crystal; space group; method; remark; result
Hg4Mg3Gd; Im-3m; r2SCAN; -; "highest magnetic moment on any atom 7.29 Bohr magnetons; saturation magnetization 0.50 T; absolute spin polarisation at the Fermi level 17 %; magnetic energy difference ΔE = E_other − EFM (lowest-energy other order) 26 meV per magnetic atom"
V2RbHSe2; P4/mmm; r2SCAN+rVV10; -; "highest magnetic moment on any atom 1.71 Bohr magnetons; saturation magnetization 0.00 T; magnetic energy difference ΔE = E_other − EFM (lowest-energy other order) -384 meV per magnetic atom"
RhNi2LiO6; Cm; r2SCAN; -; "highest magnetic moment on any atom 0.76 Bohr magnetons; saturation magnetization 0.00 T; absolute spin polarisation at the Fermi level 100 %; magnetic energy difference ΔE = E_other − EFM (lowest-energy other order) -32.7 meV per magnetic atom"
LiCo(SO4)F; P-1; r2SCAN; the magnetic order is undecided; "highest magnetic moment on any atom 2.59 Bohr magnetons; saturation magnetization 0.40 T; magnetic energy difference ΔE = E_other − EFM (lowest-energy other order) -8 meV per magnetic atom"